Relaxed structures from a DFT study of a Si vacancy near the interface of nitrided SiO2 on Si0.75Ge0.25(110) strained to Si

They can include metastable forms and reference structures, such as a clean host or a free molecule. Learned potentials proposed many of the starting structures, and made any amorphous part.

A periodic cell (Ge24H4N8O68Si130), relaxed in r2SCAN:
234
Lattice="10.8886 0 0 0 11.5491 0 -0.7137 -0.4219 31.6983" pbc="T T T"
Si 1.304 7.766 0.519
Si 2.482 5.631 0.657
Si 7.697 1.751 0.871
Si 7.901 5.492 0.925
Si 6.63 7.478 0.903
Si 2.771 9.533 0.887
Si 6.488 11.323 0.942
Si 7.903 9.438 1.048
Si 1.195 11.338 1.011
Si 2.294 1.874 1.092
Si 1.024 3.849 1.099
Si 6.449 3.675 1.155
Ge 10.726 7.606 2.608
Si 9.245 1.752 2.71
Si 3.731 5.705 2.691
Si 9.266 5.681 2.82
Si 10.511 3.719 2.924
Ge 5.253 7.524 2.87
Si 3.9 9.492 2.912
Si 9.275 9.495 2.938
Si 5.184 11.415 2.914
Si 10.65 11.396 2.905
Si 3.711 1.716 2.975
Ge 5.038 3.717 3.021
Si 2.337 5.625 4.569
Si 7.934 1.803 4.71
Si 1.035 7.558 4.731
Si 1.027 3.716 4.784
Si 6.589 3.731 4.844
Si 7.951 5.658 4.784
Ge 2.43 9.488 4.808
Si 6.572 11.448 4.826
Ge 2.365 1.741 4.929
Si 6.573 7.527 4.853
Ge 7.936 9.47 4.926
Si 0.955 11.368 4.916
Si 3.741 5.604 6.409
Si 5.064 7.508 6.623
Si 5.214 3.767 6.739
Si 3.855 9.511 6.739
Ge 3.875 1.798 6.835
Ge 9.251 1.838 6.755
Ge 10.707 3.817 6.836
Si 9.231 5.696 6.758
Si 10.645 7.572 6.772
Si 5.264 11.398 6.786
Si 10.511 11.341 6.878
Si 9.14 9.393 7.011
Ge 2.852 5.761 8.606
Ge 1.144 -0.085 8.722
Si 6.594 -0.082 8.747
Si 7.879 1.838 8.735
Ge 7.771 5.661 8.68
Si 1.243 7.609 8.659
Si 2.566 9.54 8.693
Si 2.517 1.859 8.786
Si 6.426 3.718 8.771
Si 1.3 3.844 8.76
Si 5.528 6.67 8.753
Si 7.758 9.451 9.066
Si 5.902 8.262 10.335
Si 9.34 1.865 10.601
Si -0.143 3.765 10.613
Ge 9.333 5.716 10.604
Si -0.107 7.633 10.603
Si 3.969 9.6 10.592
Si -0.179 -0.063 10.695
Ge 5.247 0.058 10.713
Si 3.8 1.937 10.75
Si 9.407 9.565 10.736
Ge 5.025 3.965 10.799
Ge 2.841 5.537 12.237
Si 7.985 1.88 12.523
Si 1.224 3.756 12.54
Si 1.329 7.528 12.471
Si 6.672 7.707 12.509
Si 2.635 9.489 12.538
Si 1.238 -0.148 12.574
Si 6.596 3.777 12.6
Ge 7.983 5.722 12.624
Si 6.655 -0.024 12.668
Si 2.521 1.792 12.69
Ge 8.091 9.591 12.725
Si -0.152 3.806 14.441
Ge 3.989 5.679 14.408
Si 5.317 7.677 14.441
Ge -0.091 -0.115 14.548
Ge 9.364 1.857 14.474
Si 5.303 3.705 14.528
Si 9.41 5.718 14.544
Si -0.058 7.584 14.454
Si 3.966 9.589 14.493
Si 5.349 -0.076 14.642
Si 3.92 1.808 14.62
Si 9.457 9.508 14.652
Si 1.181 3.771 16.332
Si 2.587 5.631 16.324
Si 6.624 3.716 16.416
Ge 1.349 7.641 16.39
Si 6.712 7.691 16.363
Si 2.65 9.623 16.433
Ge 8.018 1.812 16.514
Si 2.492 1.855 16.517
Ge 7.976 5.684 16.48
Si 1.182 -0.092 16.559
Si 8.152 9.52 16.623
Si 6.667 -0.174 16.655
Si 3.995 5.663 18.156
Si 5.278 7.595 18.185
Si 5.29 3.743 18.307
Si -0.094 3.815 18.273
Si 9.493 5.739 18.297
Si 3.811 1.816 18.447
Si 9.422 1.902 18.43
Si 0.051 7.537 18.354
Si 3.859 9.414 18.442
Si 5.149 -0.077 18.549
Si -0.184 -0.048 18.528
Si 9.535 9.407 18.594
O 1.015 4.018 19.494
O 6.401 4.03 19.528
H 8.556 1.978 19.642
O 3.246 5.872 19.613
O 2.788 8.947 19.628
O 6.021 7.486 19.652
O 0.786 0.231 19.829
O 9.11 5.969 19.91
N 0.7 7.129 19.97
O 8.681 9.06 19.968
O 5.691 0.432 20.079
N 3.217 1.433 20.105
Si 1.899 8.115 20.729
Si 1.716 1.071 20.842
Si 10.333 6.371 20.943
Si 4.673 1.312 21.044
Si 1.096 3.945 21.119
Si 6.045 4.069 21.117
Si 3.488 5.718 21.212
Si 5.968 7.162 21.234
O 5.003 2.869 21.331
O 0.94 2.37 21.462
N 5.231 5.58 21.511
Si 8.587 8.48 21.488
O 2.558 4.458 21.639
O 1.158 9.281 21.591
O 7.474 7.331 21.721
N -0.183 4.904 21.791
O 7.372 3.6 21.937
N 2.871 7.2 21.877
O 9.886 7.601 21.917
O 2.047 0.156 22.121
O 5.194 8.327 22.067
O 8.305 9.78 22.38
O 4.716 0.672 22.521
O 8.256 0.925 22.533
Si 1.763 10.254 22.727
Si 7.835 2.446 23.008
Si 3.857 8.155 22.966
O 3.141 9.576 23.243
Si 8.066 11.043 23.335
Si 10.037 4.519 23.352
O 9.22 3.107 23.563
O 9.002 5.667 23.83
Si 5.541 0.774 23.912
O 0.731 10.431 23.926
O 6.51 2.125 23.955
O 6.566 11.062 23.963
O 0.5 4.493 24.258
O 4.258 7.576 24.429
O 9.097 10.868 24.555
O 6.754 6.827 24.719
O 4.432 0.682 25.101
Si 8.175 6.159 25.14
Si -0.305 10.629 25.12
Si 5.335 6.974 25.484
Si 0.92 5.188 25.646
O 0.8 6.824 25.624
O 4.8 5.524 25.904
O 9.052 7.313 25.855
O 0.05 0.412 25.972
H 7.909 5.03 26.038
O 2.379 4.625 26.066
O -0.193 9.312 26.064
Si -0.368 7.729 26.357
Si 4.13 -0.069 26.508
O 4.934 10.101 26.506
O -0.266 4.753 26.668
Si 3.818 4.686 26.841
O 5.546 7.73 26.915
O 2.595 11.083 26.918
O 4.634 3.296 27.062
Si -0.455 0.799 27.457
O 8.95 0.146 27.602
Si 5.595 9.171 27.639
O 4.729 0.81 27.717
O -0.484 2.381 27.702
O 7.116 9.678 27.857
Si -0.223 3.932 28.044
O -0.298 7.458 27.953
Si 4.819 2.291 28.322
O 3.556 5.324 28.313
Si 1.878 10.741 28.35
O 0.593 0.149 28.516
O 1.469 9.196 28.605
Si 8.174 10.659 28.571
O 1.234 4.17 28.678
O 9.568 4.532 29.072
O 4.779 9.21 29.072
O 6.166 2.293 29.219
Si 0.671 7.887 29.171
O 3.591 2.672 29.286
Si 2.286 5.217 29.326
O 9.302 9.724 29.25
O 1.738 6.719 29.457
O 2.944 11.053 29.545
O 7.4 -0.013 29.685
O 8.575 2.371 30.001
Si 7.226 1.517 30.198
Si 3.966 9.997 30.257
Si 9.099 3.829 30.451
H 2.656 0.954 30.748
N -0.132 8.032 30.705
Si 3.376 3.08 30.836
Si 9.639 9.342 30.779
N 2.597 4.63 30.905
O 8.036 4.777 31.219
O 4.936 10.871 31.205
O 3.077 9.06 31.251
N 2.568 1.716 31.415
O -0.529 3.512 31.387
H 5.022 7.105 31.409
O 4.817 3.332 31.502
O 8.263 8.931 31.498
O -0.605 10.665 31.477

A periodic cell (Ge24H4N8O68Si130), relaxed in r2SCAN:
234
Lattice="10.8886 0 0 0 11.5491 0 -0.7137 -0.4219 31.6983" pbc="T T T"
Si 1.436 7.735 0.54
Si 2.614 5.608 0.702
Si 7.849 1.723 0.875
Si 2.912 9.489 0.918
Si 6.636 11.291 0.948
Si 8.064 5.463 0.967
Si 6.781 7.437 1.01
Si 1.347 11.302 1.016
Si 2.46 1.84 1.088
Si 1.171 3.806 1.114
Si 8.047 9.404 1.062
Si 6.609 3.654 1.155
Si 9.425 1.716 2.728
Ge 0.018 7.551 2.655
Si 3.88 5.665 2.788
Si 3.911 1.677 2.943
Si 9.428 5.642 2.857
Si 4.058 9.432 2.949
Si 9.449 9.448 2.926
Si -0.058 11.351 2.923
Si 5.343 11.352 2.915
Ge 5.206 3.685 3.006
Si 10.704 3.698 2.971
Ge 5.413 7.471 2.992
Si 8.068 1.726 4.697
Si 1.272 3.683 4.813
Si 6.752 3.677 4.819
Si 2.618 5.611 4.788
Si 8.1 5.618 4.809
Si 1.254 7.498 4.775
Si 6.717 11.365 4.83
Ge 2.593 1.713 4.888
Ge 2.644 9.418 4.886
Ge 8.107 9.399 4.893
Si 1.217 11.343 4.888
Si 6.704 7.475 5.017
Ge 9.375 1.718 6.729
Si 5.403 3.694 6.716
Si 9.48 5.604 6.702
Ge 4.029 1.74 6.833
Ge -0.053 3.671 6.768
Si 4.005 5.575 6.759
Si -0.002 7.469 6.794
Si 9.496 9.398 6.832
Si -0.114 11.322 6.792
Si 5.382 11.328 6.784
Si 4.017 9.415 6.884
Si 5.368 7.493 7
Ge 8.13 5.574 8.636
Si 2.595 1.687 8.734
Si 7.971 1.767 8.696
Si 1.304 3.604 8.718
Si 6.64 3.708 8.672
Si 8.122 9.482 8.71
Si 6.684 11.352 8.735
Si 1.379 7.4 8.789
Si 2.651 9.35 8.821
Ge 1.239 11.307 8.75
Ge 2.883 5.394 8.899
Si 6.852 7.539 8.94
Ge 4.995 3.914 10.411
Si 9.307 1.812 10.62
Si -0.055 3.611 10.606
Ge 9.532 5.562 10.605
Si -0.091 7.592 10.637
Si 9.433 9.522 10.634
Si -0.194 -0.084 10.662
Si 3.866 1.802 10.668
Ge 5.238 11.363 10.688
Si 3.796 9.438 10.893
Si 6.735 7.479 11.395
Si 4.564 7.473 12.041
Si 6.394 3.826 12.429
Ge 7.926 5.665 12.421
Si 7.805 1.88 12.459
Si 1.289 3.854 12.494
Ge 7.855 9.43 12.455
Si 6.558 -0.095 12.649
Si 1.058 0.075 12.614
Si 2.55 1.881 12.636
Ge 2.632 5.945 12.569
Si 1.075 7.754 12.659
Si 2.353 9.727 12.695
Si -0.254 3.885 14.34
Ge 9.171 1.975 14.427
Si 5.156 3.772 14.444
Si 4.937 7.743 14.448
Ge 10.51 -0.052 14.493
Si 9.223 5.761 14.463
Si -0.324 7.67 14.53
Si 9.159 9.52 14.528
Si 5.229 -0.068 14.64
Si 3.829 1.836 14.614
Si 3.707 9.704 14.618
Ge 3.769 5.692 14.676
Si 6.531 7.747 16.24
Si 0.951 3.764 16.323
Si 6.444 3.781 16.367
Ge 7.809 5.736 16.425
Ge 1.151 7.697 16.411
Si 0.91 -0.032 16.53
Si 2.311 1.873 16.474
Ge 7.856 1.898 16.495
Si 2.3 5.633 16.476
Si 2.402 9.71 16.523
Si 6.528 -0.112 16.645
Si 7.967 9.57 16.573
Si 5.115 7.615 18.107
Si 3.801 5.699 18.186
Si -0.294 3.834 18.277
Si 5.103 3.777 18.269
Si 9.325 5.785 18.279
Si 3.64 1.83 18.421
Si -0.116 7.585 18.373
Si -0.39 0.015 18.53
Si 5.004 -0.042 18.528
Si 9.202 1.954 18.461
Si 3.707 9.444 18.459
Si 9.363 9.45 18.573
O 6.241 4.041 19.475
O 0.856 4.051 19.466
H 8.295 2.023 19.639
O 5.908 7.471 19.557
O 3.122 5.954 19.66
O 2.704 8.939 19.682
O 0.639 0.262 19.794
O 8.97 5.976 19.909
N 0.567 7.148 19.965
O 8.512 9.118 19.954
O 5.556 0.476 20.05
N 3.076 1.458 20.094
Si 1.781 8.103 20.749
Si 1.572 1.087 20.82
Si 10.199 6.388 20.934
Si 4.54 1.341 21.028
Si 0.976 3.965 21.09
Si 5.932 4.083 21.077
Si 3.375 5.731 21.244
Si 5.843 7.188 21.151
O 4.88 2.896 21.317
O 0.799 2.392 21.433
N 5.128 5.601 21.485
Si 8.461 8.523 21.471
O 2.449 4.448 21.611
O 1.038 9.28 21.592
O 7.331 7.39 21.68
N -0.279 4.937 21.789
O 7.276 3.606 21.87
N 2.735 7.193 21.929
O 9.746 7.623 21.891
O 5.041 8.358 21.948
O 1.904 0.169 22.096
O 8.258 9.814 22.397
O 4.611 0.695 22.504
O 8.219 0.961 22.535
Si 1.658 10.261 22.71
Si 3.768 8.184 22.94
Si 7.758 2.483 22.97
O 3.052 9.605 23.214
Si 8.023 11.083 23.344
Si 9.986 4.553 23.362
O 9.121 3.169 23.549
Si 5.47 0.801 23.877
O 6.426 2.159 23.905
O 8.992 5.727 23.858
O 0.639 10.408 23.919
O 6.508 11.1 23.929
O 0.458 4.489 24.257
O 4.262 7.646 24.392
O 9.038 10.913 24.586
O 6.759 6.891 24.712
O 4.395 0.692 25.094
Si -0.361 10.622 25.136
Si 8.147 6.179 25.167
Si 5.328 7.028 25.452
Si 0.929 5.18 25.637
O 0.779 6.816 25.614
O 4.792 5.57 25.848
O 0.083 0.385 25.98
O 2.403 4.633 26.04
H 7.838 5.02 26.014
O 9.032 7.272 25.959
O -0.249 9.298 26.074
Si -0.372 7.712 26.388
Si 4.178 -0.06 26.514
O 5.072 10.167 26.519
O -0.206 4.728 26.704
Si 3.852 4.708 26.808
O 5.542 7.76 26.895
O 2.672 11.021 26.941
O 4.707 3.337 27.035
Si -0.377 0.774 27.48
O 9.027 0.127 27.63
Si 5.679 9.186 27.639
O 4.746 0.854 27.706
O -0.384 2.354 27.73
O 7.22 9.625 27.877
O -0.226 7.443 27.979
Si -0.117 3.903 28.074
Si 4.911 2.331 28.296
O 3.618 5.342 28.286
Si 1.963 10.706 28.38
O 0.68 0.119 28.528
O 1.555 9.162 28.632
Si 8.264 10.625 28.592
O 1.346 4.131 28.701
O 9.698 4.512 29.119
O 4.872 9.219 29.075
O 6.275 2.28 29.172
Si 0.755 7.853 29.192
O 3.716 2.732 29.289
Si 2.389 5.193 29.344
O 9.412 9.714 29.272
O 1.812 6.682 29.481
O 3.027 11.026 29.577
O 7.475 -0.036 29.688
O 8.669 2.357 30.002
Si 7.315 1.504 30.182
Si 4.075 9.986 30.28
Si 9.225 3.793 30.484
H 2.799 0.962 30.725
N -0.026 7.999 30.735
Si 9.752 9.313 30.797
Si 3.523 3.09 30.852
N 2.734 4.632 30.934
O 5.056 10.855 31.224
O 8.188 4.766 31.253
O 3.216 9.028 31.28
N 2.719 1.712 31.405
O -0.412 3.433 31.419
O 4.978 3.325 31.5
O 8.363 8.891 31.48
O -0.48 10.623 31.505
H 5.11 7.049 31.564

A periodic cell (Ge24H4N8O68Si130, charge +1, net moment 1 μB), relaxed in r2SCAN:
234
Lattice="10.8886 0 0 0 11.5491 0 -0.7137 -0.4219 31.6983" pbc="T T T"
Si 1.359 7.777 0.517
Si 2.526 5.641 0.693
Si 7.766 1.772 0.875
Si 7.961 5.509 0.933
Si 6.684 7.488 0.918
Si 2.819 9.547 0.886
Si 6.552 11.341 0.93
Si 7.961 9.447 1.03
Si 1.239 11.349 0.996
Si 2.344 1.884 1.087
Si 1.074 3.858 1.111
Si 6.516 3.693 1.157
Ge 10.8 7.603 2.62
Si 9.315 1.786 2.729
Si 3.777 5.722 2.783
Si 9.319 5.697 2.839
Si 3.791 1.744 2.946
Ge 5.304 7.536 2.88
Si 3.957 9.505 2.907
Si 9.347 9.507 2.91
Si 5.237 11.426 2.89
Si 10.711 11.418 2.897
Ge 5.102 3.745 3.012
Si 10.598 3.76 2.964
Si 7.953 1.816 4.699
Si 1.132 7.571 4.74
Si 1.145 3.762 4.821
Si 6.619 3.756 4.847
Si 2.494 5.68 4.789
Si 7.986 5.681 4.795
Ge 2.509 9.502 4.812
Si 6.601 11.456 4.807
Ge 2.467 1.786 4.894
Si 6.598 7.548 4.872
Ge 7.982 9.487 4.865
Si 1.08 11.42 4.865
Ge 9.265 1.813 6.724
Si 9.319 5.699 6.736
Si 10.707 7.577 6.721
Ge 3.902 1.818 6.844
Si 5.273 3.768 6.771
Ge 10.71 3.778 6.787
Si 3.88 5.664 6.782
Si 5.227 7.585 6.777
Si 3.89 9.512 6.77
Si 9.331 9.49 6.838
Si 5.271 11.411 6.762
Si 10.645 11.406 6.785
Si 7.899 1.819 8.713
Si 6.536 3.771 8.722
Ge 7.946 5.683 8.686
Si 1.159 7.606 8.705
Si 6.555 7.616 8.715
Si 2.538 9.49 8.696
Si 7.958 9.507 8.742
Ge 1.136 11.426 8.722
Si 6.597 11.429 8.704
Si 2.515 1.806 8.779
Si 1.157 3.699 8.78
Ge 2.543 5.634 8.85
Si 9.275 1.791 10.619
Si -0.191 7.638 10.629
Si 5.233 7.604 10.639
Si -0.232 -0.121 10.676
Ge 5.236 -0.128 10.681
Si 3.815 1.829 10.717
Si -0.22 3.667 10.656
Ge 5.118 3.815 10.664
Ge 9.359 5.665 10.662
Si 3.832 9.471 10.65
Si 9.303 9.525 10.667
Ge 2.587 5.607 12.255
Si 7.907 1.805 12.52
Si 1.163 3.686 12.54
Si 1.178 7.59 12.529
Si 1.153 -0.138 12.578
Si 6.55 3.737 12.573
Ge 7.931 5.676 12.633
Si 6.541 7.608 12.571
Si 2.525 9.504 12.592
Ge 7.962 9.518 12.643
Si 6.569 -0.088 12.671
Si 2.512 1.761 12.664
Si -0.22 3.765 14.445
Ge 3.928 5.655 14.364
Ge -0.189 -0.144 14.538
Ge 9.274 1.83 14.48
Si 5.225 3.668 14.484
Si -0.174 7.568 14.501
Si 5.252 7.644 14.509
Si 3.893 9.557 14.52
Si 3.858 1.764 14.621
Si 9.339 5.674 14.559
Si 9.337 9.48 14.603
Si 5.282 -0.118 14.653
Si 1.115 3.734 16.334
Si 2.509 5.6 16.297
Si 6.538 3.7 16.394
Ge 1.279 7.615 16.396
Si 6.659 7.661 16.401
Si 2.572 9.6 16.447
Si 2.423 1.816 16.514
Ge 7.935 1.795 16.519
Ge 7.912 5.648 16.497
Si 1.093 -0.122 16.551
Si 8.088 9.502 16.614
Si 6.601 -0.2 16.661
Si 3.933 5.647 18.144
Si 5.219 7.577 18.199
Si 5.218 3.721 18.296
Si -0.154 3.786 18.282
Si 9.435 5.709 18.311
Si 3.747 1.791 18.446
Si 9.347 1.884 18.435
Si -0.007 7.51 18.368
Si -0.253 -0.065 18.532
Si 3.793 9.394 18.45
Si 5.086 -0.101 18.552
Si 9.481 9.386 18.597
O 0.958 3.988 19.495
O 6.343 4.014 19.5
H 8.481 1.963 19.645
O 3.192 5.851 19.603
O 2.732 8.921 19.633
O 5.967 7.469 19.656
O 0.731 0.225 19.816
O 9.061 5.934 19.923
N 0.65 7.103 19.973
O 8.627 9.041 19.967
O 5.638 0.41 20.072
N 3.167 1.414 20.102
Si 1.85 8.086 20.741
Si 1.666 1.05 20.841
Si 4.626 1.294 21.044
Si 10.286 6.346 20.955
Si 1.054 3.922 21.123
Si 6.01 4.049 21.1
Si 3.448 5.695 21.206
Si 5.923 7.147 21.24
O 4.966 2.852 21.309
O 0.895 2.348 21.467
N 5.192 5.559 21.499
Si 8.546 8.472 21.497
O 2.524 4.429 21.625
O 1.108 9.253 21.596
O 7.429 7.326 21.723
N -0.213 4.889 21.803
O 7.345 3.58 21.904
N 2.831 7.173 21.879
O 9.842 7.583 21.915
O 2.009 0.124 22.105
O 5.146 8.313 22.061
O 8.296 9.777 22.388
O 4.677 0.662 22.52
O 8.248 0.921 22.535
Si 1.718 10.229 22.729
Si 7.814 2.443 22.996
Si 3.818 8.133 22.973
O 3.093 9.549 23.247
Si 8.052 11.042 23.343
Si 10.022 4.515 23.375
O 9.187 3.114 23.566
Si 5.519 0.774 23.903
O 6.482 2.126 23.932
O 9.002 5.675 23.852
O 0.683 10.423 23.918
O 6.544 11.062 23.95
O 0.492 4.482 24.271
O 4.247 7.566 24.432
O 9.069 10.871 24.578
O 6.761 6.851 24.721
O 4.422 0.692 25.102
Si -0.328 10.629 25.132
Si 8.172 6.169 25.159
Si 5.341 6.988 25.486
Si 0.935 5.194 25.646
O 0.8 6.83 25.607
O 4.826 5.534 25.913
O 9.055 7.309 25.889
O 0.058 0.413 25.972
O 2.4 4.646 26.067
H 7.893 5.038 26.051
O -0.2 9.316 26.079
Si -0.358 7.728 26.365
Si 4.145 -0.058 26.513
O 4.971 10.125 26.507
O -0.228 4.764 26.693
Si 3.839 4.698 26.845
O 5.555 7.749 26.914
O 2.617 11.079 26.926
O 4.654 3.306 27.062
Si -0.426 0.808 27.463
O 8.974 0.168 27.613
Si 5.626 9.189 27.637
O 4.74 0.823 27.722
O -0.434 2.389 27.717
O 7.149 9.687 27.861
O -0.25 7.451 27.959
Si -0.172 3.939 28.064
Si 4.85 2.304 28.321
O 3.589 5.335 28.322
Si 1.906 10.745 28.36
O 0.618 0.148 28.521
O 1.508 9.198 28.621
Si 8.21 10.666 28.573
O 1.281 4.173 28.712
O 9.627 4.547 29.095
O 4.816 9.232 29.075
O 6.203 2.292 29.213
Si 0.714 7.885 29.175
O 9.348 9.73 29.238
O 3.638 2.702 29.299
Si 2.334 5.225 29.35
O 1.781 6.725 29.487
O 2.971 11.066 29.557
O 7.448 -0.01 29.703
O 8.612 2.391 29.997
Si 7.27 1.527 30.191
Si 4.011 10.021 30.259
Si 9.143 3.84 30.461
H 2.695 0.976 30.737
N -0.09 8.035 30.712
Si 3.431 3.097 30.85
Si 9.68 9.344 30.766
N 2.655 4.649 30.942
O 8.09 4.802 31.227
O 4.988 10.898 31.203
O 3.138 9.08 31.266
N 2.616 1.73 31.414
O -0.504 3.505 31.419
H 5.065 7.104 31.432
O 4.877 3.335 31.512
O 8.296 8.926 31.467
O -0.57 10.665 31.476

A periodic cell (Ge24H4N8O68Si130, charge +2), relaxed in r2SCAN:
234
Lattice="10.8886 0 0 0 11.5491 0 -0.7137 -0.4219 31.6983" pbc="T T T"
Si 1.361 7.776 0.492
Si 2.527 5.64 0.663
Si 7.769 1.772 0.855
Si 7.959 5.509 0.916
Si 6.682 7.487 0.898
Si 2.819 9.547 0.869
Si 6.553 11.343 0.912
Si 7.957 9.446 1.008
Si 1.238 11.347 0.977
Si 2.34 1.883 1.068
Si 6.517 3.689 1.139
Si 1.073 3.86 1.093
Ge 10.796 7.605 2.593
Si 9.313 1.782 2.708
Si 3.78 5.72 2.74
Si 9.319 5.698 2.821
Si 3.784 1.74 2.932
Si 10.592 3.755 2.943
Ge 5.301 7.537 2.86
Si 3.956 9.506 2.891
Si 9.346 9.51 2.887
Si 5.238 11.426 2.874
Si 10.711 11.417 2.879
Ge 5.098 3.74 2.992
Si 7.956 1.814 4.678
Si 2.477 5.678 4.721
Si 1.126 7.577 4.713
Si 1.139 3.757 4.798
Si 6.621 3.751 4.822
Si 7.983 5.679 4.773
Si 6.603 7.552 4.847
Ge 2.507 9.503 4.794
Ge 7.981 9.49 4.84
Si 6.598 11.458 4.791
Ge 2.458 1.778 4.881
Si 1.068 11.411 4.854
Ge 9.266 1.806 6.705
Si 5.278 3.756 6.744
Si 3.897 5.662 6.673
Si 9.316 5.7 6.715
Si 5.225 7.59 6.744
Si 10.692 7.583 6.689
Si 5.273 11.411 6.748
Ge 3.9 1.815 6.825
Ge 10.706 3.778 6.765
Si 3.887 9.515 6.753
Si 9.302 9.481 6.83
Si 10.633 11.393 6.78
Ge 2.486 5.676 8.622
Ge 1.128 -0.109 8.716
Si 7.915 1.803 8.705
Si 6.557 3.753 8.69
Ge 7.956 5.67 8.673
Si 1.135 7.642 8.68
Si 6.514 7.564 8.709
Si 2.533 9.509 8.678
Si 6.593 11.42 8.696
Si 2.523 1.815 8.766
Si 1.166 3.706 8.768
Si 7.924 9.479 8.752
Si 9.289 1.802 10.618
Si -0.192 7.637 10.627
Si -0.239 -0.122 10.674
Ge 5.24 -0.138 10.679
Si 3.814 1.836 10.713
Si -0.204 3.689 10.654
Ge 5.199 3.789 10.653
Ge 9.354 5.67 10.661
Si 5.174 7.544 10.653
Si 3.798 9.453 10.65
Si 9.293 9.517 10.662
Si 7.921 1.793 12.524
Si 1.178 3.705 12.545
Ge 2.543 5.687 12.486
Si 1.145 -0.112 12.579
Si 6.567 3.723 12.594
Ge 7.942 5.663 12.645
Si 1.147 7.647 12.554
Si 6.511 7.561 12.59
Si 2.521 9.537 12.61
Ge 7.935 9.496 12.632
Si 6.566 -0.095 12.674
Si 2.523 1.78 12.67
Ge -0.197 -0.148 14.54
Ge 9.277 1.83 14.493
Si 5.235 3.66 14.506
Si -0.22 3.77 14.459
Ge 3.958 5.663 14.472
Si -0.192 7.581 14.531
Si 3.893 9.568 14.535
Si 3.857 1.766 14.634
Si 9.34 5.678 14.576
Si 5.259 7.658 14.552
Si 9.312 9.482 14.612
Si 5.288 -0.112 14.663
Si 1.109 3.731 16.349
Si 6.546 3.697 16.415
Si 2.488 5.604 16.356
Ge 1.277 7.63 16.413
Si 6.67 7.67 16.432
Si 2.418 1.814 16.524
Ge 7.945 1.799 16.538
Ge 7.913 5.649 16.513
Si 2.572 9.609 16.463
Si 1.082 -0.123 16.56
Si 8.09 9.513 16.636
Si 6.601 -0.192 16.674
Si 3.931 5.65 18.178
Si 5.219 7.582 18.223
Si 5.22 3.727 18.314
Si -0.153 3.784 18.304
Si 9.44 5.711 18.325
Si -0.005 7.514 18.388
Si 3.743 1.796 18.459
Si 9.348 1.884 18.459
Si 3.793 9.399 18.469
Si -0.254 -0.064 18.551
Si 5.086 -0.094 18.563
Si 9.483 9.39 18.62
O 0.969 3.989 19.503
O 6.344 4.024 19.513
O 3.196 5.85 19.633
O 2.733 8.915 19.642
H 8.468 1.964 19.658
O 5.962 7.471 19.678
O 0.747 0.221 19.816
O 9.06 5.941 19.93
N 0.653 7.102 19.985
O 8.623 9.038 19.979
O 5.643 0.421 20.073
N 3.17 1.417 20.109
Si 1.852 8.085 20.758
Si 1.671 1.05 20.851
Si 10.285 6.346 20.969
Si 4.631 1.3 21.053
Si 1.056 3.922 21.137
Si 6.013 4.054 21.118
Si 3.449 5.694 21.238
O 4.962 2.859 21.311
Si 5.922 7.149 21.265
O 0.893 2.345 21.468
N 5.194 5.561 21.521
Si 8.546 8.473 21.514
O 2.522 4.427 21.646
O 1.111 9.258 21.601
O 7.431 7.326 21.736
N -0.218 4.884 21.804
O 7.347 3.577 21.914
N 2.83 7.175 21.898
O 9.844 7.585 21.925
O 2.018 0.125 22.11
O 5.143 8.317 22.079
O 8.297 9.779 22.398
O 4.683 0.663 22.523
O 8.246 0.919 22.542
Si 1.717 10.233 22.738
Si 7.815 2.439 23.008
Si 3.816 8.138 22.994
O 3.088 9.553 23.263
Si 10.02 4.511 23.381
Si 8.05 11.043 23.356
O 9.19 3.108 23.574
Si 5.519 0.774 23.912
O 6.481 2.126 23.941
O 8.998 5.67 23.851
O 0.67 10.432 23.913
O 6.541 11.06 23.957
O 0.497 4.482 24.263
O 4.242 7.566 24.447
O 9.063 10.873 24.591
O 6.763 6.858 24.718
O 4.415 0.691 25.102
Si -0.329 10.635 25.136
Si 8.174 6.176 25.159
Si 5.346 6.983 25.49
Si 0.942 5.199 25.636
O 0.807 6.834 25.593
O 4.84 5.522 25.904
O 9.062 7.32 25.873
O 0.06 0.42 25.971
O 2.405 4.649 26.056
H 7.894 5.052 26.06
O -0.189 9.321 26.08
Si -0.35 7.732 26.353
Si 4.141 -0.065 26.509
O 4.957 10.111 26.495
O -0.226 4.771 26.679
Si 3.845 4.691 26.831
O 5.558 7.739 26.921
O 2.612 11.084 26.924
O 4.651 3.293 27.047
Si -0.429 0.816 27.459
O 8.971 0.174 27.606
Si 5.622 9.186 27.629
O 4.747 0.809 27.719
O -0.44 2.396 27.711
O -0.242 7.445 27.946
O 7.143 9.693 27.85
Si -0.172 3.946 28.049
Si 4.851 2.295 28.306
O 3.598 5.33 28.309
Si 1.899 10.751 28.355
O 0.612 0.153 28.521
O 1.508 9.202 28.618
Si 8.208 10.666 28.559
O 1.282 4.177 28.696
O 9.629 4.557 29.084
O 4.813 9.235 29.067
O 6.202 2.29 29.202
Si 0.719 7.883 29.159
O 9.346 9.726 29.222
O 3.637 2.693 29.284
Si 2.339 5.226 29.33
O 1.79 6.727 29.481
O 2.963 11.07 29.557
O 7.453 -0.013 29.699
O 8.612 2.395 29.982
Si 7.273 1.527 30.17
Si 4.009 10.025 30.246
Si 9.143 3.845 30.443
H 2.699 0.973 30.727
N -0.09 8.033 30.697
Si 9.678 9.34 30.747
Si 3.432 3.094 30.831
N 2.656 4.645 30.922
O 8.091 4.804 31.216
O 4.984 10.905 31.193
O 3.145 9.08 31.261
N 2.622 1.728 31.406
O -0.509 3.505 31.407
H 5.058 7.1 31.417
O 4.877 3.337 31.498
O 8.297 8.918 31.453
O -0.577 10.66 31.466
